Simulation summary

Crystal	Symmetry	Theory	Yttrium 4d occupation number per atom	Occupied Y 4d band center relative to the Fermi level [eV]	Zirconium 4d occupation number per atom	Occupied Zr 4d band center relative to the Fermi level [eV]	Iridium 5d occupation number per atom	Occupied Ir 5d band center relative to the Fermi level [eV]
orthorhombic Y₂ZrIr₂In₃	Amm2	r2SCAN	2.1	-2.43	2.9	-2.61	8.1	-2.53